Computed values

tetragonal Ba₂NbSnO₆ in P4/mmm by r²SCAN (remark: doubtful) -> near-Fermi-level density of states (DOS, window half-width ≈ 0.2 eV) 0.264 states/eV per atom
Li2Be2CTe in P4mm by LDA -> near-Fermi-level density of states (DOS, window half-width ≈ 0.2 eV) 0.174 states/eV per atom
Ni2GeSi in Pmc21, +1.5% biaxial strain in the (001) plane by PET-MAD-S 1.6 (machine-learned potential) -> volume 12.8 Å3/atom
tetragonal Hf₂V₂GeSi in P4mm by GGA-PBE -> cell parameter a 3.681 angstrom, length of lattice vector c 7.225 angstrom, D_calc 9.489 g/cm³, average nearest-neighbor distance ⟨dNN⟩ 2.615 angstrom
tetragonal Sr₂ZrSnO₆ in I4/m by r²SCAN (remark: doubtful) -> orientationally averaged effective hole mass (harmonic average) 2.265 m_0
orthorhombic FePtNi₆ in Pmm2, -1% biaxial strain in the (001) plane by GGA-PBEsol -> near-Fermi-level density of states (DOS, window half-width ≈ 0.2 eV) 1.288 states/eV per atom, spin polarisation of the electronic states near the Fermi level -72.17 %, maximum local spin moment 2.971 Bohr magnetons
rhombohedral In₂NP in R3m by r²SCAN -> computed bandgap energy 0.00 eV
LaVSn2O7 in Cmme by PBE+U -> cell parameter a 7.790 angstrom, unit-cell parameter b 14.60 angstrom, length of lattice vector c 5.202 angstrom
zinc-blende BeSe in F-43m by LDA -> static dielectric constant κ 7.6
monoclinic Ni₃Cu₃Sn₂ in Pm, -0.75% uniaxial strain along [001] by GGA-PBEsol -> near-Fermi-level density of states (DOS, window half-width ≈ 0.2 eV) 0.505 states/eV per atom, elastic strain energy 0.364 meV per atom, axial stress under uniaxial loading (tensile positive) -1.184 GPa
rhombohedral LaGaO₃ in R3̄c, +1.5% uniaxial strain along [0001], other dimensions held by GGA-PBE -> average nearest-neighbor distance ⟨dNN⟩ 2.093 angstrom, shortest La–neighbor distance in the first coordination shell 2.411 angstrom, maximum distance from La to its first-shell neighbors 2.411 angstrom
monoclinic LiNbO₃ in C2/m by rSCAN (remark: doubtful: it includes the strain energy of another functional's geometry) -> relative total energy (R3̄c phase taken as zero) 27.33 meV per atom